Computed values

When MgMn7S4Se4 in P3m1 (on the lattice of MgZn7S4Se4) is calculated with DFT-r2SCAN, the nearest-neighbor distance averaged over all atoms is 2.387 Å and the average distance from the Mn site to its 4 nearest neighbors is 2.415 Å.
We ran DFT-HSE06 on Ba2Au2Te2Se in C2/m (on the lattice of Ba2Ag2Te2Se) and found that its nearest-neighbor distance averaged over all atoms is 2.850 Å and its average distance from the Au site to its 4 nearest neighbors is 2.924 Å.
When AuInSnTe4 in I-4 (at the lattice parameters of AgInSnTe4) is calculated with DFT-HSE06, the nearest-neighbor distance averaged over all atoms is 2.781 Å and the average distance from the Au site to its 4 nearest neighbors is 2.771 Å.
We ran DFT-HSE06 on Na5H4F in R-3m ((0001)-plane biaxial strain: +1%, cell clamped out of plane) and found that its nearest-neighbor distance averaged over all atoms is 2.396 Å, its shortest center-to-vertex distance in the H coordination polyhedron is 2.407 Å and its largest H–ligand distance in the first coordination shell is 2.409 Å.
We ran rVV10 on C22H12S2 in P21 (+4.5% shear strain between [010] and [100]) and found that its nearest-neighbor distance averaged over all atoms is 1.213 Å, its shortest center-to-vertex distance in the H coordination polyhedron is 1.089 Å and its largest H–ligand distance in the first coordination shell is 1.092 Å.
We ran r²SCAN+D3(BJ) on rhodium dioxide (RhO2) in R-3m (at the lattice parameters of CoO2) and found that its nearest-neighbor distance averaged over all atoms is 1.960 Å and its average distance from the Rh site to its 6 nearest neighbors is 1.960 Å.
We ran DFT-r2SCAN on Cs2Rb2Au2PAs in Pm (at the lattice parameters of Cs2Rb2Ag2PAs) and found that its nearest-neighbor distance averaged over all atoms is 3.022 Å and its average distance from the Au site to its 2 nearest neighbors is 2.460 Å.
We ran DFT-r2SCAN on La2Cu3ZnSn4 in P-4m2 ((001)-plane biaxial strain: +1.5%, cell clamped out of plane) and found that its nearest-neighbor distance averaged over all atoms is 2.786 Å, its shortest center-to-vertex distance in the Cu coordination polyhedron is 2.553 Å and its largest Cu–ligand distance in the first coordination shell is 2.700 Å.
When SnGeSi2O8 in Pm (at the lattice parameters of TiGeSi2O8) is calculated with DFT-r2SCAN, the nearest-neighbor distance averaged over all atoms is 1.808 Å and the average distance from the Sn site to its 6 nearest neighbors is 1.994 Å.
When Sc2ZrTaN4 in P2/m (uniaxial ε_[001] = +2.25%, ε⊥ = 0) is calculated with DFT-r2SCAN, the nearest-neighbor distance averaged over all atoms is 2.243 Å, the shortest center-to-vertex distance in the N coordination polyhedron is 2.225 Å and the largest N–ligand distance in the first coordination shell is 2.315 Å.
When In3AlN3As in P3m1 (at the lattice parameters of In3AlN3P) is calculated with DFT-r2SCAN, the nearest-neighbor distance averaged over all atoms is 2.114 Å and the average distance from the As site to its 4 nearest neighbors is 2.529 Å.
When Hf3TiS4Se4 in P-3m1 ((0001)-plane biaxial strain: +1.5%, cell clamped out of plane) is calculated with r²SCAN+D3(BJ), the nearest-neighbor distance averaged over all atoms is 2.584 Å, the shortest center-to-vertex distance in the Se coordination polyhedron is 2.582 Å and the largest Se–ligand distance in the first coordination shell is 2.651 Å.
When CaAg6Ge2 in P4/mmm (at the lattice parameters of CaAg6Sn2) is calculated with DFT-r2SCAN, the nearest-neighbor distance averaged over all atoms is 2.814 Å and the average distance from the Ge site to its 5 nearest neighbors is 2.685 Å.
When Os6BSi2 in P-62m (at the lattice parameters of Fe6BSi2) is calculated with DFT-r2SCAN, the nearest-neighbor distance averaged over all atoms is 2.252 Å and the average distance from the Os site to the atoms in its nearest-neighbour shell is 2.521 Å.
We ran DFT-r2SCAN on Sc4PtCdAlGa in R3m (at the lattice parameters of Sc4PtZnAlGa) and found that its nearest-neighbor distance averaged over all atoms is 2.783 Å and its average distance from the Cd site to its 14 nearest neighbors is 3.099 Å.
When Rb2CoF6 in Fm-3m (uniaxial ε_[001] = -3.6%, ε⊥ = 0) is calculated with DFT-r2SCAN, the nearest-neighbor distance averaged over all atoms is 2.096 Å, the shortest center-to-vertex distance in the Rb coordination polyhedron is 2.958 Å and the largest Rb–ligand distance in the first coordination shell is 3.006 Å.
When TaMo2 in Cmmm (at the lattice parameters of TaNb2) is calculated with DFT-r2SCAN, the nearest-neighbor distance averaged over all atoms is 2.842 Å and the average distance from the Mo site to its 8 nearest neighbors is 2.857 Å.
We ran DFT-r2SCAN on Ti2Ta2N3 in I4/mmm (at the lattice parameters of Ti2W2N3) and found that its nearest-neighbor distance averaged over all atoms is 2.088 Å and its average distance from the Ta site to its 4 nearest neighbors is 2.102 Å.
When La2MnO4 in Cmce (at the lattice parameters of La2CuO4) is calculated with DFT-PBEsol, the nearest-neighbor distance averaged over all atoms is 2.138 Å and the average distance from the Mn site to its 4 nearest neighbors is 1.897 Å.
When CoNi2 in C2/m (uniaxial ε_[010] = -3%, ε⊥ = 0) is calculated with DFT-PBEsol, the nearest-neighbor distance averaged over all atoms is 2.395 Å, the shortest center-to-vertex distance in the Ni coordination polyhedron is 2.392 Å and the largest Ni–ligand distance in the first coordination shell is 2.474 Å.
When Fe2Co2Si in R-3m (at the lattice parameters of Fe2Co2Al) is calculated with DFT-PBEsol, the nearest-neighbor distance averaged over all atoms is 2.413 Å and the average distance from the Si site to its 14 nearest neighbors is 2.594 Å.
When W3Se2Te4 in P3m1 (uniaxial ε_[1-100] = +1.6%, ε⊥ = 0) is calculated with r²SCAN+rVV10, the nearest-neighbor distance averaged over all atoms is 2.666 Å, the shortest center-to-vertex distance in the Se coordination polyhedron is 2.571 Å and the largest Se–ligand distance in the first coordination shell is 2.585 Å.
We ran DFT-PBEsol on Co2Ir2NiAg in Amm2 (120° spin spiral) and found that its nearest-neighbor distance averaged over all atoms is 2.553 Å.
When Fe2AgSe2 in I4/mmm (at the lattice parameters of Fe2TlSe2) is calculated with DFT-PBEsol, the nearest-neighbor distance averaged over all atoms is 2.631 Å and the average distance from the Ag site to its 12 nearest neighbors is 3.394 Å.